Simulation summary

Q: What does r²SCAN+rVV10 give for CrNa2F4(010) surface in #14 (t_film = 14.0 Å)?
A: The magnetic moment is 0.6 μ_B/atom.

Q: What does r²SCAN+D3(BJ)-ATM give for a neutral S vacancy (site 7 of 7) in WMo3S7Te in Pm (24-atom cell, from the pure elements)?
A: The formation energy is 3.5 eV.

Task: estimate the DFT (PBEsol) result for Hf2As in P4/nmm (remark: doubtful).
Answer: reflectance at 589 nm 50.88 % and extinction coefficient k at 589 nm 2.880

Task: estimate the HISS result for InAl2Co3Ir3Hf3 in #44.
Answer: theoretical band gap 0.0 eV

Q: What does PET-OMat-S (machine-learned potential) give for MgNb2Ir3 in P4/mmm?
A: The volume is 16 Å^3/atom.

Task: estimate the DFT (PBEsol) result for a bromine-on-oxygen substitution in zircon-type lutetium vanadate (1-in-24 replacement).
Answer: M_tot per cell 1 μ_B and maximum local spin moment 0.650 μ_B

Task: estimate the rVV10 result for PtTeSe4 in #2.
Answer: a-axis length 3.905 Å, lattice parameter c 6.868 Å, theoretical density 7.169 g cm⁻³, average nearest-neighbor distance ⟨dNN⟩ 2.654 Å and avg. distance from Se to its 2 NNs 2.676 Å

Q: What does DFT-LDA give for MoVAs4(010) surface in #8 (t_film = 4.9 Å) (remark: doubtful: it includes the strain energy of another functional's geometry)?
A: The E_surf is 1.8 J m⁻².

Task: estimate the r²SCAN+D3(BJ)-ATM result for a neutral Ti-on-Zr antisite (site 1 of 2) in MgZrTiO5 in Cm (48-atom cell, from the pure elements).
Answer: formation energy 0.7 eV

Task: estimate the BEEF-vdW result for GaCoFe(100) surface in #107 (t_film = 5.7 Å).
Answer: WF 4.6 eV

Task: estimate the hybrid DFT (HSE06) result for a neutral copper-on-germanium antisite defect (site 2 of 3) in ZnCu3Ca2Ge4 in #115 (vs. pure elements, 30 atoms/cell) (remark: doubtful: it includes the strain energy of another functional's geometry).
Answer: formation energy 0.2 eV

Q: What does DFT (r2SCAN) give for chalcopyrite-type zinc tin antimonide (remark: doubtful: the k-mesh, or the interpolation on it, may be too coarse)?
A: The a-axis length is 6.363 Å and the lattice parameter c is 12.50 Å.
As measured, ZnSnSb2 (I-42d) has a = 6.273, c = 12.546 Å (chalcopyrite, 298 K).